Computed values

Within LDA on r2SCAN+rVV10 geometries, a free-standing (011) film of 8 cation layers cut from polar orthorhombic (Pca21) ZrO2 (polar axis c, with 3 × (O replaced by 2 F) on each face per 38 Å² cell) (remark: not checked against measurements; includes the effect of the field from its faces' net charge; the bare film is only metastable) is found to have a reaction energy ΔEr of the pristine film with HF, releasing H2O, per O replaced by 2 F (negative if favourable) of -2.126 eV. Within LDA on r2SCAN+rVV10 geometries, a Pca2_1 Hf0.5Zr0.5O2 (011) slab in vacuum (8 cation layers) (polar along c, Hf and Zr ordered in alternate layers, positive face with 3 adsorbed H2O minus 1 H⁺, negative face with 3 adsorbed H2O plus 1 H⁺, all per 37 Å²) (remark: not checked against measurements; the bare film is only metastable) is found to have a total adsorption energy E_ads of H2O per cell, referenced to the clean film (negative = exothermic) of -11.182 eV. a Pca2_1 HfO2 (101) slab in vacuum (4 cation layers) (P along c, adsorption of 1 OH⁻ on the P+ surface and 1 H⁺ on the P− surface per 36 Å²) was studied in HSE06 on r2SCAN+rVV10 geometries (remark: not checked against measurements; the bare film is only metastable), where its ΔE per surface charge pair added by H2O uptake, vs. the bare slab (negative if favorable) equals -2.587 eV.